According to HSE06, trigonal AlSi2C2N [No. 156] has a theoretical E_gap of 2.44 eV.

At the r²SCAN, an upper bound level, BaPb3Fe2Nb2O12 [P42nm] shows a polar well depth of 16.2 meV per atom and a polarization switching barrier of 16.2 meV per atom.

At the r²SCAN+rVV10 level, RbNaIn2Te4 [P4/mcc] shows a modulus of elasticity in shear of 13 GPa and a modulus of elasticity of 32 GPa.

At the HSE06, on the structure from r²SCAN+rVV10, of the electrons alone, at long wavelengths level, trigonal thallium selenite [No. 147] shows an optical birefringence from the HSE06 hybrid functional of 0.036 and a HSE06 refractive index of 2.081.

At the r2SCAN level, Sc6RhN4 [I4/mmm] shows a resistivity ρ at 300 K of 15.6 uOhm cm.

According to r2SCAN, hexagonal Hf2BeB3 [No. 191] has a theoretical E_gap of 0.00 eV.

At the r²SCAN+D4 level, trigonal ordered BSe0.5S0.5 [No. 164] shows an average volume per atom of 15.2 Å3/atom.

At the r2SCAN level, cubic ordered Hf0.5Ti0.5N [No. 227] shows a modulus of elasticity in shear of 177 GPa and a modulus of elasticity of 437 GPa.